Calculated properties

* molybdenum monocarbide (MoC) (P-6m2, hexagonal), Mn diffusion by exchange with a vacancy, substitutional on the Mo site, paired with V_Mo: optB86b-vdW on r²SCAN geometries m_Mn at the TS 0.98 μ_B
* ruthenium metal (Ru) (P6_3/mmc, hexagonal), Mn impurity on the (0001) surface, Mn substituting for a mid-terrace surface Ru atom, one per 8.1 Å of step, close-packed A step (square microfacet), unreconstructed vicinal (01-19) surface, alternating A and B steps, mean terrace width 10.5 Å: RPBE on rescaled PBEsol geometries Mn site moment, m(Mn) 3.4 μ_B
* Ir (Fm-3m), solute Mn on the (111) surface, unreconstructed, with the B step (close-packed, with a triangular microfacet), on the vicinal (332) surface with terraces 12.5 Å wide, one Mn per 8.1 Å of step, with Mn in place of a step-edge Ir atom: PBEsol Mn site moment, m(Mn) 3.5 μ_B